DFT results

When Bi-doped SiGe (F-43m, 7.3×10²⁰ cm⁻³, 3.12% of Ge sites substituted) (neutral dopants arranged periodically in an ordered alloy, fixed undoped r2SCAN cell, without spin-orbit interaction) is calculated with TASK on r2SCAN geometries (remark: not checked against measurements), the CBM-referenced L-valley energy of the dopant-free host is 0.541 eV and the change in L-valley energy upon doping, measured from the conduction band edge is 0.060 eV.
When SiGe (F-43m) with B on 6.25% of the Ge sites (1.5×10²¹ cm⁻³) (ordered alloy, periodic array of neutral dopants, at the undoped r2SCAN lattice, no spin-orbit coupling) is calculated with TASK on r2SCAN geometries (remark: not checked against measurements), the CBM-referenced L-valley energy of the dopant-free host is 0.541 eV and the change in L-valley energy upon doping, measured from the conduction band edge is -0.010 eV.
We ran TASK on r2SCAN geometries on GaAs (F-43m) with Si on 3.12% of the As sites (6.9×10²⁰ cm⁻³) (periodic array of neutral dopants, at the undoped r2SCAN lattice, no spin-orbit coupling) (remark: not checked against measurements) and found that its CBM-referenced L-valley energy of the dopant-free host is 0.337 eV and its change in L-valley energy upon doping, measured from the conduction band edge is -0.023 eV.
We ran LAK on r2SCAN geometries on B-doped SiGe (F-43m, 7.3×10²⁰ cm⁻³, 3.12% of Ge sites substituted) (neutral dopants arranged periodically in an ordered alloy, fixed undoped r2SCAN cell, without spin-orbit interaction) (remark: not checked against measurements) and found that its CBM-referenced L-valley energy of the dopant-free host is 0.451 eV and its change in L-valley energy upon doping, measured from the conduction band edge is -0.017 eV.
When Bi-doped SiGe (F-43m, 2.2×10²⁰ cm⁻³, 0.926% of Si sites substituted) (neutral dopants arranged periodically in an ordered alloy, fixed undoped r2SCAN cell, without spin-orbit interaction) is calculated with DFT-r2SCAN (remark: not checked against measurements), the CBM-referenced L-valley energy of the dopant-free host is 0.421 eV and the change in L-valley energy upon doping, measured from the conduction band edge is 0.017 eV.
We ran LAK on r2SCAN geometries on P-doped SiGe (F-43m, 8.7×10²⁰ cm⁻³, 3.7% of Si sites substituted) (neutral dopants arranged periodically in an ordered alloy, fixed undoped r2SCAN cell, without spin-orbit interaction) (remark: not checked against measurements) and found that its CBM-referenced L-valley energy of the dopant-free host is 0.451 eV and its change in L-valley energy upon doping, measured from the conduction band edge is -0.068 eV.
We ran TASK on r2SCAN geometries on Ge-substituted GaAs (F-43m, As-site dopant fraction 6.25%, dopant concentration 1.4×10²¹ cm⁻³) (regularly spaced neutral dopants, constrained to the pristine r2SCAN cell, no SO coupling) (remark: not checked against measurements) and found that its CBM-referenced L-valley energy of the dopant-free host is 0.340 eV and its change in L-valley energy upon doping, measured from the conduction band edge is -0.042 eV.
We ran TASK on r2SCAN geometries on Tl-substituted SiGe (F-43m, Si-site dopant fraction 6.25%, dopant concentration 1.5×10²¹ cm⁻³) (neutral dopants arranged periodically in an ordered alloy, fixed undoped r2SCAN cell, without spin-orbit interaction) (remark: not checked against measurements) and found that its CBM-referenced L-valley energy of the dopant-free host is 0.541 eV and its change in L-valley energy upon doping, measured from the conduction band edge is 0.020 eV.